{"compound": "Al3CoMg2", "space_group": "P63/mmc", "system": "neutral aluminum vacancy defect, 36 atoms per supercell", "method": "r2SCAN-L", "D(E) averaged from about 0.4 eV below to about 0.4 eV above E_F [states/eV per atom]": 0.512}
{"compound": "La3NTe3", "space_group": "C2/m", "method": "DFT (LDA)", "calculated largest eigenvalue gap in the neighborhood of the Fermi level [eV]": 0.830, "calculated energy of the lowest unoccupied state relative to the highest occupied state [eV]": 0.830}
{"compound": "WMoPbK2O8", "space_group": "R3m", "method": "DFT-PBEsol", "remark": "doubtful", "conduction-band effective mass [m0]": 1.73}
{"compound": "Ti3Zr2Hf2N7", "space_group": "R3m", "method": "DFT (r2SCAN)", "E_form [eV/atom]": -1.9}
{"compound": "TiVRhGa", "space_group": "F-43m", "system": "(110) surface, 10.8 Å film", "method": "DFT (r2SCAN)", "surface energy per unit area [J m⁻²]": 2.2}
{"compound": "Al3In3P5As", "space_group": "P1", "system": "cadmium atom occupying an indium lattice site (site 2 of 3), substitution level 1/6", "method": "DFT (r2SCAN)", "lattice constant a [Å]": 4.019, "lattice parameter b [Å]": 7.001, "c lattice constant [Å]": 10.72, "average distance from the impurity site to the 4 nearest atoms [Å]": 2.556, "volume change per atom [%]": -0.180}
{"compound": "Pb4F7I", "space_group": "Cmcm", "system": "neutral lead vacancy defect (11-fold site), 24-atom supercell, referenced to the pure elements", "method": "MACE-MPA-0 (machine-learned potential)", "remark": "doubtful: the cell's symmetry or starting geometry may have kept it from a lower structure", "formation energy [eV]": 4.9}
{"compound": "Ag9In4", "space_group": "P-43m", "method": "SOGGA", "D(E) averaged from about 0.4 eV below to about 0.4 eV above E_F [states/eV per atom]": 0.209}
{"compound": "Re8U3Sc", "space_group": "P3m1", "method": "DFT-PBEsol", "D(E) averaged from about 0.4 eV below to about 0.4 eV above E_F [states/eV per atom]": 1.674, "spin polarization near the Fermi level [%]": 10.30, "maximum local spin moment [μB]": 0.966}
{"compound": "KN2O2SF5", "space_group": "P21/m", "system": "chlorine atom occupying an oxygen lattice site (2-fold site), substitution level 1/8", "method": "rVV10", "calculated energy of the lowest unoccupied state relative to the highest occupied state [eV]": 0.713}
{"compound": "Ga2In6As5Sb3", "space_group": "Cm", "method": "DFT (r2SCAN)", "lattice constant a [Å]": 28.63, "lattice parameter b [Å]": 4.361, "c lattice constant [Å]": 7.571}
{"compound": "SrLaIr", "space_group": "P3m1", "system": "Ce substituting for La, 1 in 9", "method": "hybrid DFT (HSE06)", "ΔE_sub [eV]": 0.0}
{"compound": "arsenic(III) selenide (As2Se3)", "system": "silicon atom occupying an arsenic lattice site (6-fold site) in a sheet, with 12.5% silicon", "method": "PBEsol+D3(BJ)", "remark": "doubtful", "WF [eV]": 4.5}
{"compound": "indium(II) telluride (InTe)", "system": "neutral tellurium vacancy defect in a sheet, 36 atoms per supercell", "method": "DFT-PBEsol", "IP [eV]": 5.2}
{"compound": "SnCu2Au", "space_group": "Amm2", "system": "lithium atom occupying a copper lattice site (site 2 of 3), with 25% lithium", "method": "DFT (LDA)", "D(E) averaged from about 0.4 eV below to about 0.4 eV above E_F [states/eV per atom]": 0.273}
{"compound": "monoclinic gallium sesquisulfide", "system": "germanium atom occupying a gallium lattice site (site 2 of 2), substitution level 1/12", "method": "DFT-PBEsol", "ΔE_sub [eV]": 1.9}